First-principles data

| Compound | Symmetry | Case | Functional | Remark | Result |
|---|---|---|---|---|---|
| ZrFe4Al8 | C2/m | neutral Al vacancy (12-fold site), 26-atom cell, from the pure elements | r2SCAN meta-GGA | - | defect formation enthalpy ΔH_f 2.6 eV |
| Pt3Co4Rh | C2/m, #12 | (010) slab, 5.3 Å film | r2SCAN meta-GGA | - | vacuum work function 4.8 eV |
| MnBaP2Se8 | P-3, #147 | Si substitutional on P, 1 in 6 | r2SCAN meta-GGA | - | unit cell dimension a 6.235 Å; cell length c 8.994 Å; ⟨d⟩ from the doped site to its 4 NNs 2.277 Å; ΔV/V (per-atom volumes) -0.411 % |
| SrMg2YAu4 | R-3m | neutral Au-on-Mg antisite, 32-atom cell, from the pure elements | HSE06 hybrid DFT | doubtful: it includes the strain energy of another functional's geometry | defect formation enthalpy ΔH_f 0.3 eV |
| SnLa4Sb2 | I-42d, #122 | neutral Sb vacancy, 28-atom cell, from the pure elements | PET-OMAD-S (machine-learned potential) | - | defect formation enthalpy ΔH_f 2.9 eV |
| wurtzite CdTe | P63mc | S substituting for Te, 1 in 18 | vdW-DF3-opt1 | - | substitution energy -0.5 eV |
| ZnBaCl4 | Pbcn, #60 | (001) slab, 10.2 Å film | vdW-DF2 | - | ionisation energy 8.1 eV |
| Ba6RhSb2 | P31m | neutral Sb vacancy, 27-atom cell, from the pure elements | SevenNet-0 (machine-learned potential) | - | defect formation enthalpy ΔH_f 2.6 eV |
| SnCuPd2 | P4/mmm, #123 | neutral Cu vacancy, 32-atom cell, from the pure elements | r²SCAN+D3(BJ)-ATM | - | defect formation enthalpy ΔH_f 0.4 eV |
| VMgO3 | Cmcm, #63 | Zn substitutional on vanadium, 8.33% Zn | PBEsol+U | - | total magnetic moment per cell 9 Bohr magnetons; largest local magnetic moment (spin contribution) 1.049 Bohr magnetons |
| CrMoTa2N4 | P-6m2, #187 | (11-20) slab, 5.7 Å film | HSE06 hybrid DFT | doubtful: it includes the strain energy of another functional's geometry | surface energy per unit area 1.3 J/m² |
| Sc4GeCBi | P2_1/m, #11 | Cd substitutional on Bi, 1 in 4 | r2SCAN meta-GGA | - | substitution energy 1.2 eV |